Computed values

Formula & Symmetry & System & Method & Remark & Result \\
\hline
solid Ho(C12H19N2)3 (C12H19N2 has SMILES CC(C)N=C(C#CC1CC1)[N-]C(C)C) & - & P-1 molecular crystal, primitive cell of 2 formula units, disorder represented by an ordered model & rev-vdW-DF2 & this method missed its lab check on differences between like compounds; this functional's sublimation energies depend on the pseudopotentials & electronic energy change on sublimation (no vibrational terms) 203.7 kJ/mol; molar enthalpy of sublimation at T = 298 K, taken as the electronic sublimation energy minus 2RT 198.7 kJ/mol; negative of the intermolecular lattice energy 223.0 kJ/mol; ΔE$_{intra}$ (crystal conformation → relaxed gas-phase conformation) -19.3 kJ/mol \\
a-InGaZnO (In:Ga:Zn = 3:1:2) & - & In atom (with a share of the trapped electrons; neighbours O at 2.13, 2.14, 2.19 and 2.24 Å; nearest metal In at 2.78 Å; 2.05 Å from the defect) at an O vacancy (charge 0; the missing O was bonded to 3 In and 1 Ga; nearest metals In at 1.9 Å, In at 2.1 Å, In at 2.3 Å, Ga at 2.9 Å and Zn at 3.3 Å) & r²SCAN & not checked against measurements; a learned potential made the glass; with the core hole its sign may differ & initial-state contribution to the In 1s binding energy shift from the average over In atoms in the defect-free film 0.31 eV; initial-state In 1s core-level shift (CLS) from the same atom's binding energy in the pristine structure 0.06 eV \\
the reaction MoBr4* → MoBr3* + Br* on Si-terminated Mo3Si(110) precovered with 8.9 Si per nm² & - & 1.35 nm² cell & RPBE//rev-vdW-DF2 & the saddle has no imaginary mode on a rigid slab; the clean surface was searched harder than the layer & difference in gas-referenced transition-state energy between the covered and clean surfaces (covered − clean) 0.63 eV \\
otherwise hydrogen-covered silicon (110) face & - & band of the Si-H stretch of SiH bonded to three Si (2 modes per cell) beside the reacting site before the step SiH2Cl2(g) → SiH2Cl* + Cl* (at two bonded surface atoms (bare Ge and bare Ge)), 1.3 nm² surface cell & PBEsol & - & ⟨d⟩ of the stretching bonds 1.510 angstrom \\
cubic Sc2O3 & Ia-3 & N on O's site next to N on O's site, in its lowest form at each charge & HSE06 & the supercell may bias an open shell's anisotropy; not checked against measurements & lowest (most negative or least positive) strain derivative of the formation energy among defect orientations, (001) biaxial tension, charge state +2, Fermi level at the valence band maximum -147 meV/%; biaxial strain coefficient of the defect formation energy ((001) plane, tensile positive), highest value over all orientations, charge state +2, Fermi energy at the valence-band edge 20 meV/%; rate of change of the formation energy with uniaxial-stress tensile strain along [110], q = +2, Fermi energy at the valence band edge, lowest value over orientations -56 meV/%; maximum strain derivative of the defect formation energy over orientations, uniaxial tension along [110], charge state +2, Fermi level at the VBM 51 meV/% \\
θ-Al$_{2}$O$_{3}$ & - & Zn$_\text{i}$, in the lowest-lying minimum on its diffusion path & PBEsol & not checked against measurements & lowest principal elastic dipole moment at charge +2 and E$_{F}$ = E$_{v}$ (positive sign: defect expands the lattice) 4.4 eV; intermediate principal value of the force dipole tensor (elastic dipole, positive for dilation of the crystal) in the +2 charge state, E$_{F}$ at the valence band top 17.6 eV; largest elastic dipole eigenvalue at charge +2, Fermi energy at the valence-band maximum (positive if the lattice expands) 25.9 eV \\
MoP & P-6m2, #187 & vacancy-mediated migration of Zn, substituting for P, as a complex with a vacant P site & r²SCAN & not checked against measurements & solute–vacancy binding energy (positive = attractive) -0.01 eV \\
Ru(0001) covered by a quarter monolayer of hcp-hollow O in a (2×2) structure & - & band of the Pt-C stretch of CH bonded to two C and Pt (mixed with the skeletal bend at CH bonded to two C and Pt; one mode per cell) at the reacting site after the step Pt(MeCp)Me3 → C9H15Pt* + H* (Pt(MeCp)Me3 dissociates at a C-H bond of the ring's methyl), 1.0 nm² surface cell & rev-vdW-DF2 & such values missed their lab check in r2SCAN+rVV10; the product may have lower forms & harmonic vibrational wavenumber ν̃ 302 cm⁻¹ \\